According to TPSS, β-MoSi2 [P6222] (-1.5% uniaxial strain along [11-20]) has a median energy of optical excitations of 3.112 eV, an energy relative to the unstrained structure of 3.965 meV per atom and an axial stress under uniaxial loading (tensile positive) of -6.387 GPa.
At the TPSS level, Cd4Hf3SnO12 [P-1] (+3% uniaxial strain along [001]) shows a median energy of optical excitations of 7.502 eV.
At the DFT (r2SCAN) level, monoclinic MgBe₂S₃ [Cc] shows a median energy of optical excitations of 7.771 eV.
According to DFT-PBEsol, rhombohedral Sr₈SnPbO₁₂ [R3̄] (-2% axial strain in the [112̄0] direction) has a median energy of optical excitations of 7.956 eV, an energy relative to the unstrained structure of 1.993 meV per atom and an axial stress under uniaxial loading (tensile positive) of -2.113 GPa.
At the DFT (r2SCAN) level, cubic RbCdF3 [Pm-3m] shows a median energy of optical excitations of 14.82 eV.
According to BEEF-vdW, thortveitite-type Sc₂Ge₂O₇ (at 9 gigapascals) has a median energy of optical excitations of 8.600 eV.
According to HSE06+BSE, triclinic ZnAl₂S₂TeSe [P1] has a median energy of optical excitations of 5.500 eV.
According to r²SCAN+rVV10, AgBC4N4 [P-43m] (+0.8% biaxial strain in the (001) plane) has a median energy of optical excitations of 8.267 eV.
At the DFT (r2SCAN) level, cubic Tl₂RbAsF₆ [Fm3̄m] (at the lattice parameters of Cs₂RbAsF₆) shows a median energy of optical excitations of 8.041 eV.
At the DFT-PBEsol level, PbHfS3 [R-3] (on the lattice of BaHfS3) shows a median energy of optical excitations of 3.621 eV.
According to DFT (r2SCAN), orthorhombic MgAsP [C222] (strained +2.25% in shear between [001] and [010]) has a median energy of optical excitations of 4.379 eV, an energy relative to the unstrained structure of 1.091 meV per atom and a shear stress of 0.680 GPa.
According to DFT-PBEsol, triclinic Mg₂ZnCdO₄ [P1̄] has a median energy of optical excitations of 7.902 eV and a configurational energy (C2/m ordering taken as zero) of 0.268 meV per atom.
According to vdW-DF2, AgBGeO4 [I-4] has a median energy of optical excitations of 8.529 eV.
At the DFT-PBEsol level, MgO [P3m1] (on the lattice of ZnO) shows a median energy of optical excitations of 8.955 eV.
At the DFT (r2SCAN) level, KNbO3 [Pm-3m] (+3% uniaxial strain along [001], other dimensions held) shows a median energy of optical excitations of 5.246 eV, an energy relative to the unstrained structure of 13.15 meV per atom and an axial stress under uniaxial loading (tensile positive) of 10.88 GPa.
According to DFT (r2SCAN), BeNa2GeS4 [I-4] has a median energy of optical excitations of 6.907 eV.